Calculated properties

According to PBEsol+DMFT, Pt substituting for Al in Heusler MnFe2Al in Fm-3m (25% Pt) (remark: not the ground state) has a largest long-lived d-shell local moment in the paramagnetic state of 2.521 Bohr magnetons and a max. instantaneous d moment of 2.931 Bohr magnetons.
At the rev-vdW-DF2 level, Nb4GaC2P in #187 shows a DOS within ~0.4 eV of EF of 0.385 states/eV per atom.
According to HSE06, Rb2Tl4TaNbSe8 in #111 has a photon energy at which the absorption coefficient reaches 10 μm⁻¹ of 3.160 eV, an optical reflectance for 589 nm light of 21.19 %, an index of refraction at 589 nm of 2.706, an extinction coefficient k at 589 nm of 0.000, an index of refraction at 193 nm of 1.663 and an extinction coefficient k at 193 nm of 1.798.
At the SOGGA level, Cu substituting for Ni (site 3 of 3) in Pt4PdNi3Ge8 in Cm (1 in 6) (remark: doubtful: it includes the strain energy of another functional's geometry) shows a substitution energy E_sub of 1.01 eV.